Within RPBE on r2SCAN+rVV10 geometries, the short-circuited Cr/PbTiO$_{3}$/Cr heterostructure (tetragonal P4mm film, all layers (001)-oriented) (16 cation planes thick, ending in TiO2 below and PbO above, bcc Cr strained to fit the film, abrupt single-domain model, at the top electrode) (remark: the same calculation in r2SCAN+rVV10 missed its lab check; carriers spilled into the film in r2SCAN+rVV10, so barriers and fields reflect a pinned band edge, not the interface; sensitive to the k-mesh; includes any change in the interface's bonding) is found to have an n-type SBH difference between polarization states (away from minus toward the electrode) of 0.04 eV.

Within HSE06 on r2SCAN geometries, an In atom (bonded to 6 O; 3.08 Å from the defect) at an O vacancy (charge +2; the missing O was bonded to 1 Ga and 3 Zn; nearest metals Zn at 2.4 Å, Zn at 2.5 Å, Zn at 2.6 Å, Ga at 2.7 Å and In at 3.1 Å) in non-crystalline In–Ga–Zn oxide with [In]:[Ga]:[Zn] = 3:2:1 (remark: such values missed their lab check, which had only other elements; a learned potential made the glass) is found to have a ¹¹⁵In quadrupole coupling C_Q (eQV_zz/h) of 307 MHz.

Within PBEsol on r2SCAN geometries, Os diffusion via vacancies in hexagonal V$_{2}$AlC (P6$_{3}$/mmc) (substitutional on the Al site, paired with V_Al) (remark: not checked against measurements; activation energies built on it missed their lab check) is found to have a migration barrier within the (001) plane of 1.34 eV and a highest transition-state energy among the impurity hops, referenced to the ground-state impurity–vacancy complex of 1.34 eV.

fluorinated MgO(111) with 13.1 bridging F per nm² and 4.4 adsorbed HF per nm² (0.92 nm² slab cell) was studied in RPBE//r2SCAN+rVV10 (remark: a rebuilt layer, which a real surface needn't reach), where its vacuum level shift relative to the unmodified surface, referenced to the electrostatic potential deep in the slab equals -0.86 eV.

Within harmonic transition-state theory on r2SCAN+rVV10//rev-vdW-DF2, the splitting of surface-bound SiHCl$_{3}$ into adsorbed SiHCl$_{2}$ and one chlorine adatom on the silicon-terminated (10$\bar{1}$2) face of NbSi$_{2}$ precovered with 16.9 niobium atoms per square nanometer (slab cell with a surface area of 1.53 nm²) (remark: the same calculation in rev-vdW-DF2 missed its lab check on clean surfaces' barriers; the surface itself rearranges; the layer rearranges into a lower form than its reference; an adsorbed state may be short-lived; it may split as it lands; counts from the reactant's rearranged layer; the layer is metastable; the path may rise further; only an estimate, as no saddle converged; may be too fast, as any rise to the separated fragments isn't counted; a reactant or product has no intact minimum) is found to have a log10 k$_{fwd}$ (s⁻¹) at 200 °C of 9.5, a log10 k$_{fwd}$ (s⁻¹) at 300 °C of 10.0 and a log10 k$_{fwd}$ (s⁻¹) at 400 °C of 10.3.

Within transition-state theory with Eckart tunneling on ωB97M-V//ωB97X-D3(BJ), the gas-phase protolysis WOCl4 + CH3SH → WO(CH3S)Cl3 + HCl (remark: this method missed its lab check on rates) is found to have a common logarithm of the high-pressure limiting rate coefficient in cm³ molecule⁻¹ s⁻¹ at 100 °C of -17.8, a common logarithm of the high-pressure limiting rate coefficient in cm³ molecule⁻¹ s⁻¹ at 200 °C of -17.1, a common logarithm of the high-pressure limiting rate coefficient in cm³ molecule⁻¹ s⁻¹ at 300 °C of -16.6 and a common logarithm of the high-pressure limiting rate coefficient in cm³ molecule⁻¹ s⁻¹ at 400 °C of -16.2.

Within optB88-vdW//rev-vdW-DF2, the decomposition of surface-bound CF$_{3}$C(O)O to surface-bound CF$_{2}$C(O)O and fluorine adatom on Ir(100) (remark: the same calculation in rev-vdW-DF2 missed its lab check) is found to have a reaction barrier measured from the adsorbed reactant of 1.24 eV.

the reaction MoCl5* → MoCl4* + Cl* on Si-terminated tetragonal MoSi2(112) precovered with 3.2 N(CH3)2 per nm² (1.24 nm² cell) was studied in rev-vdW-DF2 (remark: this method missed its lab check on clean surfaces' barriers), where its reaction barrier measured from the adsorbed reactant equals 0.31 eV, its saddle-point energy with respect to the gaseous reactant equals -2.12 eV and its change in apparent activation energy relative to the clean surface, both measured from the gas phase equals 1.28 eV.

Ag on Si's site in zinc-blende SiGe (F-43m) (an ordered alloy, charge -2, spin 1/2, about C1 symmetry, nucleus: Ge with 3 Si at 2.37 to 2.39 Å and 1 Ag at 2.49 Å, with the most spin) was studied in HSE06 (remark: the isotropic part lacks core polarization), where its isotropic hyperfine coupling A$_{iso}$ of the ⁷³Ge nucleus equals -90.4 MHz and its ⁷³Ge anisotropic hf coupling A$_{aniso}$ (A∥ = A$_{iso}$ + 2A_aniso) equals -14.3 MHz.

Within ωB97X-D3(BJ), the ligand-exchange pathway from SiHCl$_{3}$ + SiF$_{4}$ to SiCl$_{3}$F + SiHF$_{3}$ in the gas phase is found to have a length of the reacting Si–H bond in the first reactant of 1.47 Å, a Mayer bond index for the Si-H bond that reacts in the first reactant of 0.94, a Hirshfeld charge of Si in the first reactant of 0.35 e, a R_Si–F (reacting bond in reactant 2) of 1.57 Å, a Mayer bond order (MBO) of the reactive Si–F bond in the second reactant of 1.20 and a q$_{Hirshfeld}$(Si) in reactant 2 of 0.69 e.

CH$_{2}$CHCH* dissociation to C$_{2}$H$_{2}$* + CH$_{2}$* on Ni$_{2}$Al$_{3}$(10$\bar{1}$1)-Al was studied in optB88-vdW//rev-vdW-DF2 (remark: not checked against measurements), where its reaction energy at infinite separation of the adsorbed species equals -0.44 eV.

Within PBEsol, P21/c HfO$_{2}$ co-doped with 6.25% Al and 6.25% Gd on the cation sublattice, charge-compensated by vacancies on 3.12% of O sites (fully relaxed Hf$_{28}$Al$_{2}$Gd$_{2}$O$_{62}$ supercell, one special quasi-random structure) (remark: not checked against measurements) is found to have an ε$_{∞}$ (mean) of 4.77.

C bound to a monovacancy in hexagonal Co (P6$_{3}$/mmc) (FM state, C 5-fold coordinated to Co) was studied in RPBE (remark: rough, from a coarse k-mesh), where its V$_{rel}$ equals 1.2 Å³.

Within ωB97M-V/SMD//B3LYP-D4, the intermediate in the aqueous cleavage of the Si-C bond of Si(CH3)(OH)2-CH3 (a cluster model of a low-k organosilicate) by water (3 further explicit waters, in pure water, dissociative path; at this point: with the bond broken and nothing in its place) is found to have an IAO atomic charge at the Si centre of 1.77 e and an IAO atomic charge on the departing C atom of -0.68 e.

An O atom (bonded to 2 In and 2 Zn at 1.95 to 2.18 Å) in indium zinc oxide (amorphous, 1 In per 3 Zn) (pristine structure from quench run 7) was studied in HSE06 on r2SCAN geometries (remark: such values missed their lab check; a learned potential made the glass), where its ¹⁷O quadrupolar coupling constant C_Q equals 3.90 MHz.

Within RPBE on rescaled PBEsol geometries, the close-packed A-type step (square microfacet) on the Ti-terminated (111) surface of cubic TiN (Fm$\bar{3}$m) (unreconstructed single-height step, (335) vicinal with 9.5 Å terraces, PBEsol 2nd-most-stable edge at midpoint μ, minimum coordination 3 at Ti, surplus of 0.33 N atoms per period over bulk plus terraces) (remark: such dipoles came out smaller than the few measured ones) is found to have a dipole moment per step-edge period μ$_{step}$ (positive for a work function decrease) of 0.458 D.

Ti replacing Hf adjacent to H at an interstitial site ($\mathrm{Ti_{Hf}}$–$\mathrm{H_{i}}$) in monoclinic HfO$_{2}$ (N↑ − N↓ equivalent to 0 μB at q = +1 and 1 μB at q = 0, higher-lying local minimum at q = +1) was studied in r2SCAN, where its mass-weighted displacement ΔQ between charge states +1 and 0 equals 1.66 amu^½ Å and its largest atomic displacement between the +1 and 0 charge states equals 0.14 Å.

Within PBEsol, Re_5/ML-MoS$_{2}$ (ML = monolayer) (most stable structure located, not reacted with the substrate) (remark: the same calculation in r2SCAN+rVV10 missed its lab check; the program warned about an electronic state) is found to have an energy per atom relative to the bulk metal of 3.27 eV and a per-atom atomisation energy of the adsorbed cluster into gas-phase atoms, leaving the clean slab of 5.52 eV.

Within LAK on r2SCAN geometries, an O atom (bonded to 2 In and 1 Ga; 2.65 Å from the defect) at an O vacancy holding one H (charge +1; as H on metal; the missing O was bonded to 3 In and 1 Ga; nearest metals Ga at 2.0 Å, In at 2.1 Å, In at 2.2 Å, In at 2.4 Å and In at 3.6 Å) in indium gallium oxide (amorphous, 3 In per 1 Ga) (remark: such values missed their lab check; a learned potential made the glass) is found to have a ¹⁷O quadrupolar coupling constant C_Q of 4.85 MHz.

The reaction Ni(CO)4 → Ni(CO)3* + CO (neutral ligand's displacement) on SiO$_{2}$(101) surface (α-cristobalite) bearing 4.9 OH/nm² as single silanols (in-plane supercell area 1.63 nm²) was studied in transition-state theory on HSE06-D3(BJ)//r2SCAN+rVV10 (remark: not checked against measurements), where its log₁₀ of the rate of crossing the barrier from the gas, per free site, in s⁻¹, at p = 1 Torr and T = 100 °C equals -5.6, its log₁₀ of the rate of crossing the barrier from the gas, per free site, in s⁻¹, at p = 1 Torr and T = 200 °C equals -3.9, its log₁₀ of the rate of crossing the barrier from the gas, per free site, in s⁻¹, at p = 1 Torr and T = 300 °C equals -2.7, its log₁₀ of the rate of crossing the barrier from the gas, per free site, in s⁻¹, at p = 1 Torr and T = 400 °C equals -1.9, its log10 k (s⁻¹) for barrier crossing from the adsorbed state, 100 °C equals -0.3 and its log10 k (s⁻¹) for barrier crossing from the adsorbed state, 200 °C equals 2.7.

Within LAK on r2SCAN geometries, a Zn atom (bonded to 4 O; 3.46 Å from the defect) at an O vacancy (charge +2; the missing O was bonded to 1 Ga and 2 Zn; nearest metals Zn at 2.4 Å, Ga at 2.4 Å, Zn at 3.0 Å, Zn at 3.2 Å and Zn at 3.5 Å) in gallium zinc oxide (amorphous, 1 Ga per 2 Zn) (remark: such values missed their lab check; a learned potential made the glass) is found to have an electric quadrupole interaction constant C_Q(⁶⁷Zn) of -15.3 MHz.

A Si dangling bond (backed by three O) with added OH (charge 0; 5.4 Å into the amorphous SiO2 from the interface; nearest its centre are O at 0.4 Å, H at 1.0 Å and Si at 1.3 Å) in a stack of nitrided SiO2 on Si(001) was studied in PBEsol on HSE06 geometries (remark: atoms' shifts narrowly missed their lab check; one small model of the interface), where its initial-state contribution to the defect-induced O 1s binding-energy shift of an atom 3.1 Å from the defect's center equals -0.08 eV, its initial-state contribution to the defect-induced O 1s binding-energy shift of an atom 3.2 Å from the defect's center equals -0.02 eV, its initial-state contribution to the defect-induced Si 2p binding-energy shift of an atom 3.2 Å from the defect's center equals -0.01 eV, its defect-induced O 1s BE shift without final-state effects (mean of 2 atoms 3.3 Å from the defect center) equals 0.11 eV, its initial-state contribution to the defect-induced Si 2p binding-energy shift of an atom 3.3 Å from the defect's center equals 0.21 eV and its initial-state Si 2p BE shift due to the defect for the atom with the lower of 2 distinct values 3.4 Å from its center equals -0.09 eV.

Within r2SCAN ΔSCF, a Zn atom (with a share of the trapped electrons; neighbours O at 1.93, 2.03 and 2.07 Å; nearest metal Ga at 2.48 Å; 1.55 Å from the defect) at an O vacancy holding one H (charge -1; as H on metal; the missing O was bonded to 2 Ga and 2 Zn; nearest metals Zn at 1.6 Å, Ga at 1.8 Å, Ga at 2.1 Å, Zn at 2.2 Å and Ga at 3.2 Å) in gallium zinc oxide (amorphous, 5 Ga per 1 Zn) (remark: not checked against measurements; a learned potential made the glass; metals trap two of the electrons; without the cell's charged background, about 0.2 eV higher per unit of positive charge) is found to have a core-electron binding energy shift ΔCEBE of Zn 2p from the Zn mean in the defect-free film of -0.47 eV.

Li diffusion via vacancies in hexagonal VN (P$\bar{6}$m2) (on the V sublattice, in a pair with one V vacancy) was studied in r2SCAN (remark: not checked against measurements; a structure wasn't relaxed in its final electronic state), where its impurity–vacancy binding energy (positive if attractive) equals 0.38 eV.

The reaction Si-H* + SbCl3 → Si-SbCl2* + HCl (ligand exchange on a hydrogen-ended surface) on Si(100)-(2×1):H, one H per surface dimer atom (in-plane supercell area 1.18 nm²) was studied in HSE06-D3(BJ)//r2SCAN+rVV10 (remark: not checked against measurements), where its E$_{ads}$ before reaction (negative = bound) equals -0.66 eV, its E$_{rxn}$ (separated products vs. separated reactants) equals -0.25 eV, its energy change from separated reactants to products still adsorbed on the surface equals -0.35 eV and its E$_{des}$ (product) equals 0.10 eV.

gaseous SiH (name: silylidyne radical) was studied in binary-encounter-Bethe (BEB) theory on G0W0 levels//ωB97X-D3(BJ) (remark: not checked against measurements), where its total EI cross section (8 eV) equals 0.00403 Å², its total EI cross section (10 eV) equals 0.406 Å², its total EI cross section (12 eV) equals 1.05 Å², its total EI cross section (15 eV) equals 1.97 Å², its total EI cross section (20 eV) equals 3.19 Å² and its total EI cross section (30 eV) equals 4.45 Å².

O replacing P adjacent to Sn replacing In (OP–SnIn) in ZB InP (energetically preferred configuration in each charge state) was studied in r2SCAN (remark: the pair may not be bound), where its lowest principal elastic dipole moment at charge +2 and E$_{F}$ = E$_{v}$ (positive sign: defect expands the lattice) equals -5.6 eV, its median eigenvalue of P$_{ij}$ for q = +2 and E$_{F}$ = E$_{v}$ (positive = lattice expansion) equals -5.4 eV and its largest principal elastic dipole component, q = +2, Fermi level referenced to and set at the VBM (positive sign for lattice dilation) equals 1.4 eV.

interstitial H near the Al$_{2}$O$_{3}$/In$_{0.5}$Ga$_{0.5}$As(110) interface (6.0 Å into the amorphous Al2O3 from interface 2, the lower (110) face of In0.5Ga0.5As against Al2O3, bonded to 1 O at charge +1, bonded to 2 Al at charge -1, Fermi level at the VBM of In0.5Ga0.5As, against H2 molecules) was studied in HISS (remark: one site in one model; includes a wider rearrangement of the stack; its depth differs with its charge; not checked against measurements), where its formation energy of the defect with charge q = -1 equals 0.59 eV.

gaseous Zr(OMe)4(OMe2) (name: (dimethyl ether)tetramethoxozirconium) was studied in G0W0@ωB97X-D3(BJ)//ωB97X-D3(BJ) (remark: not checked against measurements), where its binding energy of occupied level 1, counted from the highest, with levels of like energy grouped equals 9.6 eV, its binding energy of occupied level 2, counted from the highest, with levels of like energy grouped equals 9.9 eV, its binding energy of occupied level 3, counted from the highest, with levels of like energy grouped equals 10.2 eV, its binding energy of occupied level 4, counted from the highest, with levels of like energy grouped equals 10.7 eV, its binding energy of occupied level 5, counted from the highest, with levels of like energy grouped equals 11.1 eV and its binding energy of occupied level 6, counted from the highest, with levels of like energy grouped equals 12.9 eV.

Within PW6B95-D3(BJ) on a saddle from the learned potential OrbMol-v2, the gas-phase protolysis PtCl2(CO)2 + CH3SH → Pt(CH3S)Cl(CO)2 + HCl (remark: not checked against measurements; DFT didn't confirm this saddle) is found to have an electronic energy of the singlet transition state relative to the separated reactants of 36.3 kJ mol⁻¹.

substitutional N on an O site with added H near the amorphous Al$_{2}$O$_{3}$/amorphous InGaZn$_{4}$O$_{7}$ interface (in the amorphous InGaZn$_{4}$O$_{7}$, 6.4 Å away from interface 1) was studied in HSE06 (remark: one site in one model; a metastable level; the glass itself may hold the carrier; includes a wider rearrangement of the stack; this method missed its lab check), where its +5/+4 trap level above the valence band edge of amorphous InGaZn$_{4}$O$_{7}$ equals 1.59 eV.

An O atom (bonded to 3 Ga at 1.82 to 1.94 Å) in amorphous In-Ga oxide (In:Ga = 1:5) (defect-free, quenched sample 6) was studied in r2SCAN (remark: such values missed their lab check; a learned potential made the glass), where its ¹⁷O quadrupolar coupling constant C_Q equals 5.96 MHz and its electric-field-gradient (EFG) asymmetry η equals 0.53.